Calculations on the reaction CCF3* → CCF2* + F* on Ir(111) with harmonic transition-state theory on rev-vdW-DF2 (remark: this method missed its lab check on barriers) yield a log10 of the forward rate constant in s⁻¹ (200 °C) of 1.0, a log10 of the forward rate constant in s⁻¹ (300 °C) of 3.1, a log10 of the forward rate constant in s⁻¹ (400 °C) of 4.5 and a log10 of the backward rate constant in s⁻¹ (300 °C, per site at unit coverages) of 6.8.
With r²SCAN, we obtain for NiAl (CsCl prototype), Σ5 (310)[001] symmetric tilt GB, Cl on Al site (most stable site, one solute atom per 0.78 nm²) a shortest Cl-Ni distance from the solute of 2.20 Å, a shortest Cl-Al distance from the solute of 2.31 Å and a Voronoi volume of the Cl solute of 14.9 Å³.
With ωB97M-V//PBE0-D3(BJ), we obtain for the gas-phase reaction MoH6 + NH3 → MoH5(NH2) + H2 (remark: not checked against measurements; the reactants first form a complex; the barrier from the reactants' complex may be much higher) an activation enthalpy at 298 K (one step, from separated reactants) of -17.2 kJ/mol, a Gibbs energy of activation at 298 K and 1 bar (one step, from separated reactants) of 22 kJ/mol, a Gibbs energy of activation at 500 K and 1 bar (one step, from separated reactants) of 48 kJ/mol and a Gibbs energy of activation at 700 K and 1 bar (one step, from separated reactants) of 74 kJ/mol.
Calculations on an O atom (bonded to 2 In and 1 Ga; 2.87 Å from the defect) at an O vacancy holding one H (charge +1; as H on metal; the missing O was bonded to 1 In, 1 Ga and 1 Zn; nearest metals Ga at 2.0 Å, In at 2.1 Å, Zn at 2.7 Å, In at 3.1 Å and Ga at 3.4 Å) in InGaZnO₄ quenched into the amorphous state at 270 K ps⁻¹ with r²SCAN (remark: such values missed their lab check; a learned potential made the glass) yield a quadrupole coupling C_Q of ¹⁷O of 5.29 MHz and a field-gradient asymmetry η of 0.39.
With r2SCAN+rVV10, we obtain for Zr single atom + V_Se(top) in free-standing 1T-PtSe₂ monolayer (where it lands from below) (remark: this method missed its lab check) a height above the sheet's mid-plane of -2.27 Å.
Calculations on tetrakis(dimethylamido)titanium adsorbed on amorphous Si3N4 with 4.3 NH2 and 4.3 NH per nm² (1.16 nm² cell) with HSE06-D3(BJ)//r2SCAN+rVV10 (remark: not checked against measurements; one patch of a glass that a learned potential made; the slab has a lower form) yield a molecular adsorption energy (negative if bound) of -1.04 eV.
With ωB97M-V with measured sublimation enthalpies, we obtain for the reaction Rh(acac)3(g) + 9 HCOOH(g) → Rh(s) + 24 CO(g) + 39/2 H2(g) (acac: acetylacetonate) (remark: this method missed its lab check) a reaction enthalpy at 298 K of 20.05 eV.
Calculations on the elementary step COH* → OH* + C* on the Ni termination of δ-Ni₂Si(100) in the b < a < c cell setting with RPBE//rev-vdW-DF2 (remark: not checked against measurements) yield a reaction energy (each species adsorbed separately) of -0.21 eV.